[ωB97X-D3(BJ)] gaseous Rh(MeCp)(C2H4)2⁻, doublet, anion of: bis(ethylene)(methylcyclopentadienyl)rhodium (remark: the ion is at best metastable): Hirshfeld charge on the Rh atom = 0.32 e, Hirshfeld charge on the methylcyclopentadienyl ligand = -0.58 e, Hirshfeld charge on each ethylene ligand = -0.36 e, Hirshfeld spin population on the Rh atom = 0.66, Hirshfeld spin population on the methylcyclopentadienyl ligand = 0.19, Hirshfeld spin population on each ethylene ligand = 0.07
[scalar-relativistic ωB97M-V] isolated system of one neutral phosphorus atom and one neutral krypton atom, lowest electronic state found, head-on collision, vs. center-of-mass energy (remark: not checked against measurements): distance of closest approach (at 1 eV) = 2.559 Å, distance of closest approach (at 3 eV) = 1.982 Å, distance of closest approach (at 10 eV) = 1.618 Å, distance of closest approach (at 30 eV) = 1.337 Å, distance of closest approach (at 100 eV) = 1.033 Å, distance of closest approach (at 300 eV) = 0.751 Å
[HSE06] wurtzite Al0.67Sc0.33N with 8.33% In on the cation sublattice, fully relaxed, single Al28Sc16In4N48 SQS, single domain (remark: not checked against measurements): elastic constant C11 = 299 GPa, elastic constant C12 = 145 GPa, elastic constant C13 = 129 GPa, elastic constant C33 = 212 GPa, elastic constant C44 = 96 GPa
[HSE06 on r²SCAN geometries] gallium monoarsenide [F-43m], V_Ga at the As core of the 90° Shockley partial dislocation, Burgers vector 1/6⟨112⟩, line along ⟨110⟩, glide plane (111), core structure: glide set, with the double-period reconstruction, one defect per 16.0 Å of line (remark: not checked against measurements): most stable charge state (at the core, Fermi level at mid-gap) = -3 e, most stable charge state (in the bulk, Fermi level at mid-gap) = -2 e, transition level above the bulk valence band (+3/+1, in the bulk) = 0.19 eV, transition level above the bulk valence band (+1/-2, in the bulk) = 0.51 eV, transition level above the bulk valence band (-2/-3, in the bulk) = 0.71 eV
[r²SCAN+rVV10 on r²SCAN geometries] Cu_i in amorphous LaAlO3, q = +1, EF = Eg/2 above the VBM, average of the lowest-energy sites of all cells (remark: not checked against measurements; a learned potential made the glass): solution energy (against bulk Cu) = 0.87 eV, solution energy (against a free Cu atom) = -3.27 eV
[B2GP-PLYP-D3(BJ)//ωB97X-D3(BJ)] gas-phase electron-impact dissociative ionization e + CF3CF=CHF → F⁺ + CF3CCHF + 2e, parent molecule: (Z)-1,2,3,3,3-pentafluoropropene (remark: this method's mean absolute error is over its lab check's limit): thermochemical threshold energy at 0 K = 22.52 eV
[r²SCAN with semicore states] low-density amorphous InGaZnO4 (4.75 g/cm³), In atom (bonded to 5 O at 2.07 to 2.17 Å), quenched sample no. 8, free of defects (remark: such values missed their lab check, which had only other elements; a learned potential made the glass): quadrupole coupling C_Q of ¹¹⁵In = -112 MHz
[DD-PBE0 + transition-state theory with r²SCAN prefactors] interstitial hydrogen in amorphous indium gallium oxide (In:Ga = 1:5), mean over samples (remark: a learned potential made the glass; the activation energy is too high, to judge by measurements): log10 of the defect's diffusivity in cm²/s (at 100 °C, Fermi level at the conduction band minimum, with trapping at charge -1) = -24.3, log10 of the defect's diffusivity in cm²/s (at 200 °C, Fermi level at the conduction band minimum, with trapping at charge -1) = -19.4, log10 of the defect's diffusivity in cm²/s (at 300 °C, Fermi level at the conduction band minimum, with trapping at charge -1) = -16.2, log10 of the defect's diffusivity in cm²/s (at 400 °C, Fermi level at the conduction band minimum, with trapping at charge -1) = -13.9
[harmonic transition-state theory on r²SCAN+rVV10//rev-vdW-DF2] SiH2CH2CHCH2(a) → CH2CHCH2(a) + SiH2(a), CoSi2(110), Co/Si termination (remark: the same calculation in rev-vdW-DF2 missed its lab check on barriers; the barrier may be too low, as DFT didn't follow the whole path; a much lower path may exist): log10 of the forward rate constant in s⁻¹ (200 °C) = 2.5, log10 of the forward rate constant in s⁻¹ (300 °C) = 4.6, log10 of the forward rate constant in s⁻¹ (400 °C) = 6.2, log10 of the backward rate constant in s⁻¹ (300 °C, per site at unit coverages) = 5.4
[PBE0-D3(BJ)] gaseous [InMe2(OMe)]2: dipole moment = 0.01 D, HOMO energy = -6.86 eV, calculated HOMO-LUMO gap = 6.35 eV, zero-point energy = 593.0 kJ/mol, standard entropy at 298 K = 616 J/(mol K), harmonic wavenumber of the strongest infrared band = 1103 cm-1
[r²SCAN ΔSCF on r²SCAN+rVV10 geometries] F/a-Al2O3 at 7.2 F atoms nm⁻², Cl atom (bonded to Al, and to Al of the surface) of intact adsorbed AlCl3, θ = 0.90 nm⁻² (remark: not checked against measurements; one small patch, and a learned potential made the glass; the surface is metastable, as it has a lower form; a bond of the surface opens): core-level Cl 2p3/2 binding-energy shift (relative to Cl bonded to Al in gaseous AlCl3) = -0.28 eV, initial-state part of the Cl 2p3/2 shift (relative to Cl bonded to Al in gaseous AlCl3) = 0.70 eV, final-state (screening) part of the Cl 2p3/2 shift (relative to Cl bonded to Al in gaseous AlCl3) = -0.98 eV
[PBEsol on HSE06 geometries] a-Al2O3-coated a-In3GaZn2O8, interstitial H (charge +1; 4.1 Å into the amorphous Al2O3 from the interface; nearest its centre are H at 0.0 Å, O at 1.0 Å and O at 1.5 Å) in a stack (remark: atoms' shifts narrowly missed their lab check; one small model of the interface; includes a wider rearrangement of the stack): initial-state O 1s binding-energy shift caused by the defect (one atom 3.4 Å from the defect's centre) = 0.24 eV, initial-state O 1s binding-energy shift caused by the defect (one atom 3.5 Å from the defect's centre, the lower in value of 2 sorts there) = 0.17 eV, initial-state O 1s binding-energy shift caused by the defect (mean over 2 atoms 3.5 Å from the defect's centre, the higher in value of 2 sorts there) = 0.31 eV